Computed values

crystal; case; method; remark; greatest force pulling the departing fragment back [eV/Å]; rise of the departing fragment at the peak restoring force [Å]
β-Si3N4(0001) slab carrying 6.0 NH2 and 6.0 NH per square nanometer; recoil ejection of N from the surface, kick along the outward normal to the N atom, which has 3 N-Si bonds to the surface and lies 2.10 Å below the highest atom, 1.50 nm² cell at 0 K, one trajectory after a recoil of 13.11 eV, the departing fragment being the kicked atoms with any ligands that hung on them, less any that have broken away; r2SCAN molecular dynamics; -; 9.30; 1.16
monolayer of MoS2, then modified (added O: 11.5 per nm²); recoil ejection of SO2 from the surface, kick along the outward normal to the group SO2 as a whole, which has 2 S-O bonds to the surface and whose S lies 3.55 Å below the highest atom, 1.40 nm² cell at 0 K, one trajectory after a recoil of 2.747 eV, the departing fragment being the kicked atoms with any ligands that hung on them, less any that have broken away; r2SCAN molecular dynamics; may be off, as the trajectory didn't conserve energy well; 3.09; 0.45
hydroxylated monoclinic HfO2(001), with 7.6 bridging OH per nm², then modified (OH replaced by F: 0.9 per nm²); recoil ejection of Hf from the surface, kick along the outward normal to the Hf atom, which has 5 Hf-O and 1 Hf-F bonds to the surface and lies 1.75 Å below the highest atom, 1.06 nm² cell at 0 K, one trajectory after a recoil of 17.22 eV, the departing fragment being the kicked atoms with any ligands that hung on them, less any that have broken away; r2SCAN molecular dynamics; may be off, as the trajectory didn't conserve energy well; 7.14; 0.56